Compound; Symmetry; Case; Method; Result
IrSr3LiO6(110); C2/c; O-terminated, with LiSr beneath, from the bulk band edges; HSE06 hybrid DFT; ionization energy 4.93 eV
VSnO2; R-3m; -; r2SCAN meta-GGA; magnetic moment 0.00 μB per atom